(CH3)2NNH2 adsorbed on Ir(111) precovered with 2.5 Me-amd per nm², 1.61 nm² cell, Me-amd: N,N'-dimethylacetamidinate by r2SCAN+rVV10//rev-vdW-DF2 (remark: the same calculation in rev-vdW-DF2 missed its lab check on clean surfaces; the clean surface's cell may differ in width) → change in adsorption energy from the clean surface (positive if weaker) 0.89 eV
Ru(Me-amd)2(CO)2 adsorbed on Ru(0001) precovered with 15.7 Zn per nm², 1.59 nm² cell, Me-amd: N,N'-dimethylacetamidinate by RPBE//rev-vdW-DF2 (remark: the same calculation in rev-vdW-DF2 missed its lab check on clean surfaces; the clean surface was searched harder than the layer; it binds differently on the clean surface) → change in adsorption energy from the clean surface (positive if weaker) 1.14 eV
CH2OH adsorbed on Mo(110) with a precoverage of 2.9 (CH3)3CN nm⁻², 1.75 nm² of surface per periodic cell by r2SCAN+rVV10//rev-vdW-DF2 (remark: the same calculation in rev-vdW-DF2 missed its lab check on clean surfaces; the clean surface's cell may differ in width) → change in adsorption energy from the clean surface (positive if weaker) 0.26 eV
NO on Rh(111) at an initial Cp coverage of 1.9 nm⁻², 1.57 nm² of surface per periodic cell by r2SCAN+rVV10//rev-vdW-DF2 (remark: the same calculation in rev-vdW-DF2 missed its lab check on clean surfaces; the slab's lower magnetic state isn't used; the clean surface's cell may differ in width) → change in adsorption energy from the clean surface (positive if weaker) -0.11 eV